First-principles data

bare monoclinic HfO2(001), ordered monolayer of the carboxylic acid C5H10O2 (R-COOH → RCOO* + H*, R = butyl, H* on a surface anion), 2.53 molecules per nm², 2 per cell by optB88-vdW on rev-vdW-DF2 geometries (remark: this kind of calculation missed its lab check; such changes were mostly too negative; includes a rearrangement of the surface) → ΔWF upon coating (vacuum-level offset, band bending not included) -1.71 eV
Mo(110) (clean surface), ordered monolayer of the thiol C12H23F3S (R-SH → RS* + ½ H2, R = 12,12,12-trifluorododecyl), 3.58 molecules per nm², 1 per cell by rev-vdW-DF2 (remark: this kind of calculation missed its lab check; such changes were mostly too negative) → work function change upon coating -0.81 eV
bare Co(0001), ordered monolayer of the sulfonic acid C8H18O3S (R-SO3H → RSO3* + ½ H2, R = octyl), 3.17 molecules per nm², 1 per cell by BEEF-vdW on rev-vdW-DF2 geometries (remark: this kind of calculation missed its lab check; such changes were mostly too negative) → work function change upon coating 0.16 eV
clean α-Al2O3(0001) surface, ordered monolayer of the carboxylic acid C13H23F3O2 (R-COOH → RCOO* + H*, R = 12,12,12-trifluorododecyl, H* on a surface anion), 3.83 molecules per nm², 3 per cell by rev-vdW-DF2 (remark: this kind of calculation missed its lab check; such changes were mostly too negative; includes a rearrangement of the surface; a surface atom has sunk, which raises the work function, and another form may be as low) → ΔWF upon coating (vacuum-level offset, band bending not included) 1.65 eV
Cu(111) (clean surface), ordered monolayer of the phosphonic acid C12H24F3O3P (R-PO(OH)2 → RPO3H* + ½ H2, R = 12,12,12-trifluorododecyl), 3.04 molecules per nm², 1 per cell by rev-vdW-DF2 (remark: this kind of calculation missed its lab check; such changes were mostly too negative) → work function change upon coating -0.34 eV
W(110) (clean surface), ordered monolayer of the sulfonic acid C12H26O3S (R-SO3H → RSO3* + ½ H2, R = dodecyl), 4.72 molecules per nm², 1 per cell by r2SCAN+rVV10 on rev-vdW-DF2 geometries (remark: this kind of calculation missed its lab check; such changes were mostly too negative) → work function change upon coating -3.59 eV
bare Ru(0001), ordered monolayer of the phosphonic acid C12H27O3P (R-PO(OH)2 → RPO3* + H2, R = dodecyl), 3.97 molecules per nm², 1 per cell by BEEF-vdW on rev-vdW-DF2 geometries (remark: this kind of calculation missed its lab check; such changes were mostly too negative) → work function change upon coating -0.92 eV
clean (111) facet of Cu2O, ordered monolayer of the phosphonic acid C4H11O3P (R-PO(OH)2 → RPO3H* + H*, R = butyl, H* on a surface anion), 4.84 molecules per nm², 3 per cell by r2SCAN+rVV10 on rev-vdW-DF2 geometries (remark: this kind of calculation missed its lab check; such changes were mostly too negative; a non-stoichiometric surface may be more stable; not every molecule is bonded to the surface; protons moved, so the layer isn't quite the equation's product; includes a rearrangement of the surface) → ΔWF upon coating (vacuum-level offset, band bending not included) -1.31 eV
Au(111) (clean surface), ordered monolayer of the thiol C4H10S (R-SH → RS* + ½ H2, R = butyl), 3.92 molecules per nm², 2 per cell by rev-vdW-DF2 (remark: this kind of calculation missed its lab check; without the metal adatoms that real thiolates bind; such changes were mostly too negative; without the herringbone reconstruction) → work function change upon coating -1.34 eV
α-quartz SiO2(0001) with 9.7 geminal silanols per nm², ordered monolayer of the silanetriol C12H28O3Si (O-H* + R-Si(OH)3 → O-Si(OH)2R* + H2O, R = dodecyl), 4.87 molecules per nm², 1 per cell by BEEF-vdW on rev-vdW-DF2 geometries (remark: this kind of calculation missed its lab check; such changes were mostly too negative; the silanes aren't cross-linked; includes a rearrangement of the surface) → ΔWF upon coating (vacuum-level offset, band bending not included) -1.53 eV
Ag(111) (clean surface), ordered monolayer of the carboxylic acid C13H26O2 (R-COOH → RCOO* + ½ H2, R = dodecyl), 4.63 molecules per nm², 1 per cell by rev-vdW-DF2 (remark: this kind of calculation missed its lab check; such changes were mostly too negative) → work function change upon coating -0.62 eV
Pt(111) (clean surface), ordered monolayer of the thiol C6H6S (R-SH → RS* + ½ H2, R = phenyl), 3.75 molecules per nm², 1 per cell by optB88-vdW on rev-vdW-DF2 geometries (remark: this kind of calculation missed its lab check; such changes were mostly too negative; noisy by about 0.05 eV) → work function change upon coating -1.93 eV
clean TiO2 anatase (101), ordered monolayer of the phosphonic acid C8H19O3P (R-PO(OH)2 → RPO3H* + H*, R = octyl, H* on a surface anion), 2.58 molecules per nm², 1 per cell by BEEF-vdW on rev-vdW-DF2 geometries (remark: this kind of calculation missed its lab check; such changes were mostly too negative) → ΔWF upon coating (vacuum-level offset, band bending not included) -1.29 eV
bare monoclinic WO3(001) substrate, ordered monolayer of the sulfonic acid C12H26O3S (R-SO3H → RSO3* + H*, R = dodecyl, H* on a surface anion), 1.84 molecules per nm², 1 per cell by r2SCAN+rVV10 on rev-vdW-DF2 geometries (remark: this kind of calculation missed its lab check; such changes were mostly too negative; protons moved, so the layer isn't quite the equation's product) → ΔWF upon coating (vacuum-level offset, band bending not included) -0.61 eV
bare monoclinic ZrO2(-111) substrate, ordered monolayer of the sulfonic acid C8H18O3S (R-SO3H → RSO3* + H*, R = octyl, H* on a surface anion), 4.51 molecules per nm², 2 per cell by optB88-vdW on rev-vdW-DF2 geometries (remark: this kind of calculation missed its lab check; such changes were mostly too negative) → ΔWF upon coating (vacuum-level offset, band bending not included) -0.47 eV
bare rutile SnO2(110), ordered monolayer of the thiol C18H38S (R-SH → RS* + H*, R = octadecyl, H* on a surface anion), 2.33 molecules per nm², 1 per cell by rev-vdW-DF2 (remark: this kind of calculation missed its lab check; sensitive to the slab's thickness; such changes were mostly too negative) → ΔWF upon coating (vacuum-level offset, band bending not included) -1.09 eV
β-Si3N4(0001) substrate with 6.0 OH sites/nm² and 6.0 NH sites/nm², ordered monolayer of the silanetriol C11H26O3Si (O-H* + R-Si(OH)3 → O-Si(OH)2R* + H2O, R = undecyl), 4 molecules per nm², 2 per cell by optB88-vdW on rev-vdW-DF2 geometries (remark: this kind of calculation missed its lab check; such changes were mostly too negative; the silanes aren't cross-linked) → ΔWF upon coating (vacuum-level offset, band bending not included) -1.65 eV